DFT results

When Li₂FeRh₃O₈ (space group R3̄m) is calculated with r2SCAN+U, the hyperbolic bandwidth is 0.00 eV and the mean imaginary dielectric constant ε₂ due to interband transitions at wavelengths of 800 to 2500 nm is 4.5.
When SrCa₂Pd (space group Pnma) is calculated with r2SCAN meta-GGA, the hyperbolic bandwidth is 0.00 eV and the mean imaginary dielectric constant ε₂ due to interband transitions at wavelengths of 800 to 2500 nm is 34.
We ran r2SCAN+rVV10 on Y₆GeBi₂Te₃ (space group C2/m) and found that its hyperbolic bandwidth is 0.00 eV and its mean imaginary dielectric constant ε₂ due to interband transitions at wavelengths of 800 to 2500 nm is 3.4.
We ran r2SCAN meta-GGA on Sr₂Rh₄Ga₃Sn (space group P4̄m2) and found that its hyperbolic bandwidth is 0.00 eV and its mean imaginary dielectric constant ε₂ due to interband transitions at wavelengths of 800 to 2500 nm is 39.
When Sc3PtAuIn3 (space group P-6) is calculated with r2SCAN meta-GGA, the hyperbolic bandwidth is 0.00 eV and the mean imaginary dielectric constant ε₂ due to interband transitions at wavelengths of 800 to 2500 nm is 40.
We ran r2SCAN meta-GGA on Y2Au4ZnAl3 (space group P-4m2) and found that its hyperbolic bandwidth is 0.00 eV and its mean imaginary dielectric constant ε₂ due to interband transitions at wavelengths of 800 to 2500 nm is 34.
When LiNi3Ge (space group Cmcm) is calculated with r2SCAN meta-GGA, the hyperbolic bandwidth is 0.00 eV and the mean imaginary dielectric constant ε₂ due to interband transitions at wavelengths of 800 to 2500 nm is 34.
When LaPtAgAl₂ (space group P4/nmm) is calculated with r2SCAN meta-GGA, the hyperbolic bandwidth is 0.00 eV and the mean imaginary dielectric constant ε₂ due to interband transitions at wavelengths of 800 to 2500 nm is 37.